First-principles data

| Formula | Symmetry | Case | Method | Remark | RPBE energy of CH<sub>4</sub> fragments coadsorbed on neighboring sites [eV] |
|---|---|---|---|---|---|
| HoRuGe | Pnma | (101) surface | RPBE | on (101), next to Ho and Ru | -0.08 |
| praseodymium iridium aluminum silicide (PrIrAl<sub>4</sub>Si<sub>2</sub>) | P4/mmm, No. 123 | (102)-oriented surface | RPBE | on (102), nearest to Al and Ir | 0.15 |
| intermetallic TmYPd | Pnma, No. 62 | (001)-oriented surface | RPBE | on (001), next to Tm and Y | -0.45 |